Simulation summary

An O atom (bonded to 3 In and 1 Ga; 2.97 Å from the defect) at an O vacancy holding one H (charge +1; as H on metal; the missing O was bonded to 3 In and 1 Zn; nearest metals Zn at 2.1 Å, In at 2.1 Å, In at 2.6 Å, In at 2.8 Å and Ga at 3.0 Å) in amorphous InGaZnO4 was studied in r2SCAN meta-GGA (remark: such values missed their lab check; a learned potential made the glass; the structure isn't a minimum in HSE06), where its C_Q(¹⁷O) equals 3.19 MHz and its quadrupole asymmetry parameter η equals 0.66.